## N_O in low-density a-InGaZnO₄ (5.53 g/cm³), in place of an O atom that had two Ga neighbors at 1.81 and 1.90 Å and one In neighbor at 2.14 Å
DFT (r2SCAN) results
remark: a learned potential made the glass; not checked against measurements, and a related check on crystals missed; one site in one model
reaction energy of filling the O vacancy (negative if favourable) (from ½N2, charge 0 when empty and -1 when filled, Fermi level at the conduction band minimum): 0.71 eV
reaction energy of filling the O vacancy (negative if favourable) (from ½N2, charge +2 when empty and -1 when filled, Fermi level at the conduction band minimum): 1.41 eV